Simulation summary

crystal  symmetry  case  functional  remark  result
unpassivated, adsorbate-free Ge(001) surface, 2×1  -  reaction PH3(g) → PH2* + H* (dissociative adsorption) at neighbouring atoms of two dimers in one row (bare Ge and bare Ge), A = 2.56 nm² per surface cell  r2SCAN+rVV10  not checked against measurements  adsorption energy before reaction (negative if bound) -1.04 eV; energy of the product relative to the separated reactants -1.35 eV
Si(111), with one H on each top Si atom  -  etch step (*Si)3Si• + CF3I(g) → (*Si)3SiI + CF3(g) (the dangling bond taking I from CF3I), 1.15 nm² cell  RPBE//r2SCAN+rVV10  not checked against measurements  reactant adsorption energy (negative if bound) 0.16 eV; reaction energy from separated reactants to separated products -0.42 eV; ΔE_rxn from isolated reactants to adsorbed products (before desorption) -0.38 eV; energy required to desorb the volatile reaction product -0.04 eV
D022 Al₃V  -  tetragonal D0_22-ordered, space group I4/mmm (No. 139)  PBEsol + Boltzmann transport  the same calculation in r2SCAN missed its lab check  ρph along the a axis at 673 K 86.9 uOhm cm; c-axis phonon-limited resistivity at 673 K 46.9 uOhm cm; average electrical resistivity over crystal directions at 673 K, phonon scattering only 67.6 uOhm cm
F⁻ formation from gaseous InF₃(CO) by electron-induced ion-pair dissociation, leaving InF₂(CO)⁺  -  -  PBE0-D3(BJ)//ωB97X-D3(BJ)  not checked against measurements  thermodynamic threshold energy at 0 K 9.45 eV
Rh(C₂H₄)₂(acac)(a) → Rh(C₂H₄)₂(a) + acac(a) on rhodium(211)  -  acac: acetylacetonate  rev-vdW-DF2  this method puts whole depositions too far uphill; a pose with a barely broken bond is lower  reaction energy E_rxn, non-interacting separate adsorbates -1.41 eV
monolayer MoS₂ with 2.9 S atoms per nm² each replaced by 2 O  -  removal of one surface atom as MoO3(g), surface area of 1.40 nm² per cell  RPBE//r2SCAN+rVV10  not checked against measurements; a rebuilt layer, which a real surface needn't reach; an upper bound; this coverage is unstable against its neighbours, or a lower structure was missed  removal energy of the most easily removed site found, with surface species providing any ligands 3.00 eV
lone Re adatom on a suspended 1H-MoS₂ sheet, one layer thick, with a 21.8° tilt boundary of pentagons and heptagons with S-S bonds  -  -  RPBE on r2SCAN+rVV10 geometries  the same calculation in r2SCAN+rVV10 missed its lab check  most favorable site energy, adatom on the perfect sheet as reference -5.76 eV
β-Ga₂O₃:F (C2/m) with [F] = 3.2×10²¹ cm⁻³ (5.56% of the O sites)  -  charge-neutral periodic doping, site bonded to 3 gallium atoms (1 tetrahedral), cell fixed to the undoped r2SCAN lattice, dopant site symmetry m, no spin-orbit interaction  HSE06 on r2SCAN geometries  not checked against measurements; another form is close in energy, and other methods may prefer it  VBM shift upon doping, with host-core alignment -0.109 eV; Bloch spectral weight of the VB edge 87 %; projection of the VBM state onto F 0.4 %; host-core-aligned shift of the conduction band minimum (CBM) with doping -0.523 eV; unfolded spectral weight of the conduction band minimum 97 %; F-projected weight of the conduction-band edge 1.7 %
amorphous In-Ga-Zn-O (In:Ga:Zn = 3:1:1)  -  O atom (bonded to 2 In and 2 Ga; 3.82 Å from the defect) at interstitial H (charge +1; as a hydroxyl; nearest metals Zn at 2.4 Å, Zn at 2.4 Å, In at 2.6 Å, Zn at 2.8 Å and Zn at 2.9 Å)  r²SCAN  such values missed their lab check; a learned potential made the glass  nuclear quadrupole coupling constant C_Q of ¹⁷O 3.67 MHz; quadrupolar asymmetry 0.26
a-In-Ga-O (cation ratio In:Ga = 1:5)  -  Ga atom (neighbours O at 1.84, 1.88, 1.89, 2.00 and 2.24 Å; nearest metal Ga at 2.92 Å; 2.05 Å from the defect) at an O vacancy (charge +1; the missing O was bonded to 2 In and 2 Ga; nearest metals Ga at 2.1 Å, In at 2.2 Å, In at 2.2 Å, Ga at 2.6 Å and Ga at 3.1 Å)  r²SCAN  a learned potential made the glass; this form is never the stable one in HSE06  l = 0 component of the spin population in the atom's PAW augmentation sphere 0.005 electrons; np↑ − np↓ within the atomic PAW sphere 0.005 electrons; nd↑ − nd↓ in the atom's PAW sphere 0.007 electrons
α-quartz SiO2(0001) with 9.7 geminal silanols per nm²  -  band of the O-H stretch of hydrogen-bonded OH bonded to Si (the higher in wavenumber of 2 such; 7 modes per cell), in-plane cell area of 1.4 nm²  GGA-PBEsol  not checked against measurements; rough, from few k-points  integrated IR absorption intensity per cell, summed over both in-plane polarisations 6600 km/mol
amorphous In-Ga-Zn-O (In:Ga:Zn = 1:3:2)  -  O atom (bonded to 1 In and 2 Ga; 3.92 Å from the defect) at an O vacancy holding two H (charge +2; as one H on metal and a hydroxyl; the missing O was bonded to 1 In, 1 Ga and 2 Zn; nearest metals Ga at 1.7 Å, Zn at 2.1 Å, Zn at 2.3 Å, In at 2.8 Å and Ga at 3.5 Å)  r²SCAN  not checked against measurements; a learned potential made the glass; without the cell's charged background, about 0.2 eV higher per unit of positive charge; with the core hole its sign may differ  O 1s XPS binding energy shift (initial-state approximation) referenced to the mean of all O sites in the defect-free film 0.33 eV; O 1s binding energy shift without final-state effects, relative to the same atom in the absence of the defect 0.49 eV
gas-phase reaction [Sc(NMe2)3]2 → 2 Sc(NMe2)3  -  -  a collision-limit estimate on ωB97M(2)//PBE0-D3(BJ)  not checked against measurements  log₁₀ of the upper-bound high-pressure-limit rate coefficient in s⁻¹ at 200 °C -9.5; log₁₀ of the upper-bound high-pressure-limit rate coefficient in s⁻¹ at 300 °C -4.5; log₁₀ of the upper-bound high-pressure-limit rate coefficient in s⁻¹ at 400 °C -1.0
gaseous Ru(NH2)⁺  -  quintet, cation of: amidoruthenium  ωB97X-D3(BJ)  -  mode 1 harmonic frequency (6 modes sorted low to high) 494 cm^-1; mode 2 harmonic frequency (6 modes sorted low to high) 610 cm^-1; mode 3 harmonic frequency (6 modes sorted low to high) 633 cm^-1; mode 4 harmonic frequency (6 modes sorted low to high) 1528 cm^-1; mode 5 harmonic frequency (6 modes sorted low to high) 3516 cm^-1; mode 6 harmonic frequency (6 modes sorted low to high) 3613 cm^-1
Hf₀.₅Zr₀.₅O₂ (polar orthorhombic, Pca2_1) co-doped with Al on 6.25% and Y on 6.25% of cation sites, with charge-compensating vacancies on 3.12% of the O sublattice  -  unstressed, disorder represented by a single Hf₁₄Zr₁₄Al₂Y₂O₆₂ quasirandom cell  r2SCAN+rVV10  -  average Bader charge of Al 2.59 e; average Bader charge of Hf 2.72 e; average Bader charge of Zr 2.68 e; average Bader charge of Y 2.24 e; average Bader charge of O -1.38 e
monoclinic (P21/c) ZrO2 with Mg on 3.12% of the cation sites and Ta on 6.25% of the cation sites  -  stress-free, one quasi-random Zr29Ta2MgO64 cell  GGA-PBEsol  -  average low-frequency dielectric constant at constant strain 21.0; lowest principal low-frequency permittivity at constant strain, electronic plus ionic 17.1; intermediate principal static dielectric constant (strain-clamped) 21.9; largest principal static relative permittivity ε^S 23.9
the reaction CH3OH* → CH2OH* + H* on Si-terminated C49-TiSi2(021) (axes a < c < b)  -  -  optB88-vdW//rev-vdW-DF2  not checked against measurements  reaction energy E_rxn, non-interacting separate adsorbates -0.57 eV
amorphous Si₃N₄ surface with 4.3 NH₂ nm⁻² and 4.3 NH nm⁻²  -  reaction N-H* + MoCl5 → N-MoCl4* + HCl at a full inhibitor layer of 2,2,6,6-tetramethyl-3,5-heptanedione (enol) (bound by Hthd + NH2* → C11H19O2* + NH3; 1.7 per nm²), A = 1.16 nm² per cell  r2SCAN+rVV10  not checked against measurements; a higher saddle may lie on the way; from a constrained structure, not a true saddle; its edge-sharing tetrahedra may be unusually reactive; one patch of a glass that a learned potential made; the slab has a lower form  transition-state energy relative to the separated reactants 0.93 eV; ETS(inhibited) − ETS(uninhibited), each at its best site 1.93 eV
N on O's site in amorphous InGaZnO4 (cooled at 270 K/ps)  -  at an O site originally bonded to Ga at 1.89 Å, Zn at 2.04 Å, Zn at 2.04 Å, Zn at 2.10 Å  HSE  a learned potential made the glass; not checked against measurements, and a related check on crystals missed; one site in one model; may include the glass's own relaxation  transition level ε(-/+) measured from the VBM 1.75 eV
wz-Al₀.₆₇Sc₀.₃₃N with a cation-site Ga concentration of 16.7%  -  (0001) film, +3% biaxial strain, Al₂₄Sc₁₆Ga₈N₄₈ SQS cell, homogeneous polarization switching via the h-BN-like structure  r2SCAN+rVV10  not checked against measurements  activation barrier for ferroelectric switching 105.8 meV per formula unit; total energy change on polarization reversal with the dopant configuration frozen 2.9 meV per formula unit
amidinate ligand loss Al(Me-amd)(C₂H₅)₂* → Al(C₂H₅)₂* + Me-amd* on mixed Al/Ir-terminated IrAl(110)  -  Me-amd: N,N'-dimethylacetamidinate  rev-vdW-DF2  this method missed its lab check  transition-state energy relative to the adsorbed reactant 0.21 eV; energy of the activated complex relative to the reactant in the gas phase -1.93 eV
a-In-Zn-O (cation ratio In:Zn = 5:1)  -  In atom (neighbours O at 2.08, 2.10, 2.17, 2.21 and 2.22 Å; nearest metal Zn at 2.92 Å; 1.98 Å from the defect) at an O vacancy (charge +1; the missing O was bonded to 3 In; nearest metals In at 2.0 Å, In at 2.0 Å, In at 2.3 Å, Zn at 3.4 Å and Zn at 3.5 Å)  LAK on r2SCAN geometries  not checked against measurements; a learned potential made the glass; it may ionize in a larger cell; the isotropic part lacks core polarization; this form is never the stable one in HSE06  isotropic hyperfine interaction with the indium-115 nucleus 191 MHz; smallest-magnitude principal value of the ¹¹⁵In hyperfine tensor 178 MHz; principal ¹¹⁵In hyperfine coupling constant of intermediate magnitude 179 MHz; largest-magnitude eigenvalue of the In-115 hyperfine matrix 215 MHz
bare Ru(0001) versus amorphous Si₃N₄ with surface densities of 4.3 nm⁻² NH₂ and 4.3 nm⁻² NH  -  initial uptake of bis(ethylcyclopentadienyl)ruthenium after the inhibitor aniline (100 Pa; a full layer wherever it stays), precursor supplied at 10 Pa  transition-state theory on rev-vdW-DF2//r2SCAN+rVV10 (no better than guessing on published processes)  this method missed its lab check on sticking probabilities; first steps on ideal surfaces, not a film's selectivity; one patch of a glass that a learned potential made; the slab has a lower form; this approach missed its lab check on selectivity; uptake on Ru(0001) may be too high; uptake on Si3N4 is rough  log10 of the uptake selectivity for Ru(0001) over Si₃N₄ (ratio of rates) at 150 °C 24.3; log10 of the uptake selectivity for Ru(0001) over Si₃N₄ (ratio of rates) at 250 °C 20.7; log10 of the uptake selectivity for Ru(0001) over Si₃N₄ (ratio of rates) at 350 °C 18.0
4H-SiC  P6₃mc, No. 186  Ag incorporated on the Si sublattice (AgSi), 4H structure, hexagonal Si lattice site, charge-neutral, spin moment 3 μB per defect, 1×10²⁰ defects per cm³, orientation-averaged  HSE06 (partly with r2SCAN force constants) + T-matrix and Boltzmann transport  the same calculation in r2SCAN missed its lab check; leaves out scattering by the defect's spin or reorientation; from a small supercell, whose images affect the defect strongly  lattice thermal conductivity κL at 300 K in the mass-only approximation for defect scattering 187 W/(m K); κ_lat at 300 K with the defect modeled as a pure force-constant perturbation 247 W/(m K)
excess Cu atom in non-crystalline Ti₄₇N₃₃O₂₀  -  optimized from starting points in the largest free-volume pockets, avg. over sites  r²SCAN  this method missed its lab check; a learned potential made the glass; the glass settled further at some sites; single hops understate the barrier to diffusion  Em of the easiest single hop 0.77 eV; transition-state solution energy for the easiest hop, relative to bulk copper 2.38 eV
H₂/hydroxylated bixbyite In₂O₃(111), bridging OH density 3.4 nm⁻²  -  intact molecule, surface coverage 0.56 nm^-2  ωB97M-V//r2SCAN+rVV10  not checked against measurements  adsorbate binding energy Eb (more negative = stronger binding) -0.12 eV
gas-phase CO⁺ formation via e⁻ + W(C₆H₆)(CO)₂ → W(C₆H₆)(CO) + CO⁺ + 2e⁻  -  -  ωB97M-V//ωB97X-D3(BJ)  not checked against measurements  thermodynamic threshold energy at 0 K 16.48 eV
amorphous In-Ga-Zn oxide (In:Ga:Zn = 1:1:2)  -  Zn atom (bonded to 4 O; 3.47 Å from the defect) at interstitial H (charge -1; as H on metal; nearest metals Zn at 1.7 Å, In at 2.1 Å, Zn at 2.3 Å, Ga at 2.6 Å and In at 3.2 Å)  LAK on r2SCAN geometries  such values missed their lab check; a learned potential made the glass; usually not the lowest form at this charge  ⁶⁷Zn quadrupole coupling constant (C_Q) -16.6 MHz
bare TiN(100) slab  -  reaction [C2H2N3]* + MoO2Cl2 → Cl* + [C2H2N3]MoO2Cl* at a full inhibitor layer of 1,2,4-triazole (bound by triazole → C2H2N3* + ½ H2; 5.6 per nm²), A = 1.78 nm² per cell  rev-vdW-DF2//r2SCAN+rVV10  not checked against measurements; from a constrained structure, not a true saddle  transition-state energy relative to the separated reactants 3.84 eV
tantalum- and nitrogen-doped tetragonal HfO₂ (space group P42/nmc) with Ta on 6.25% of the cation sites and N on 3.12% of the anion sites  -  unstressed, disorder represented by a single Hf₃₀Ta₂O₆₂N₂ quasirandom cell  HSE  not checked against measurements; the tetragonal cell is distorted, and is tetragonal only on average  mean high-frequency relative permittivity 4.50
gas-phase reaction BCl2(NH2) → BCl2 + NH2  -  -  ωB97M(2)//PBE0-D3(BJ)  not checked against measurements  bond-breaking enthalpy at 298 K 572.4 kJ mol⁻¹
the reaction Ni(iPr-amd)2* → Ni(CH3CH(CH2)NC(CH3)NCH(CH3)CH3)(iPr-amd)* + H* on Al/Ni-terminated NiAl(110) precovered with 12.2 Al per nm²  -  1.64 nm² cell, iPr-amd: N,N'-diisopropylacetamidinate  optB88-vdW//rev-vdW-DF2  the same calculation in rev-vdW-DF2 missed its lab check on clean surfaces' barriers; the surface itself rearranges; the clean surface was searched harder than the layer; it binds differently on the clean surface  transition-state energy relative to that on the clean surface, both referenced to the gas phase -1.27 eV